Computed values

formula  space group  case  theory  remark  result
Sc$_2$SbS  R$\bar{3}$m, rhombohedral  -  SCAN  -  density of states N(E) averaged over approximately E$_F$ ± 0.2 eV 0.453 states/eV per atom; avg. Fermi velocity v$_F$ 4.877 10⁵ m/s
TiZr$_2$SSe$_5$  P3m1, trigonal  same cell size and shape as TiPt$_2$SSe$_5$  SCAN+rVV10  -  density of states N(E) averaged over approximately E$_F$ ± 0.2 eV 0.147 states/eV per atom
Hf$_2$Zr$_2$Al$_3$  P6/mmm, hexagonal  (0001) in-plane biaxial strain of +2%  LDA  -  density of states N(E) averaged over approximately E$_F$ ± 0.2 eV 0.525 states/eV per atom
Zr$_2$SnC  P6$_3$/mmc, hexagonal  same cell size and shape as Zr$_2$GeC  PBEsol  doubtful  density of states N(E) averaged over approximately E$_F$ ± 0.2 eV 0.324 states/eV per atom; Voigt–Reuss–Hill shear modulus 111.5 GPa; isotropic Poisson ratio (VRH) 0.273; longitudinal sound speed in the polycrystalline material 6.656 km/s; S-wave velocity of the polycrystalline material 3.719 km/s; θ$_D$ from elastic constants 487.8 K